First-principles data

Q: What does LAK on r2SCAN geometries give for an O atom (bonded to 1 In and 3 Zn; 2.79 Å from the defect) at interstitial H (charge -1; as a hydroxyl; nearest metals Zn at 2.2 Å, Zn at 2.3 Å, In at 2.5 Å, In at 2.6 Å and In at 2.7 Å) in amorphous InGaZnO4 (cooled at 270 K/ps) (remark: such values missed their lab check; a learned potential made the glass; metals trap two of the electrons, and in HSE06 such forms are almost never as stable as charge +1; includes a lasting rearrangement of the glass)?
A: The ¹⁷O NMR quadrupolar coupling parameter C_Q is 2.23 MHz.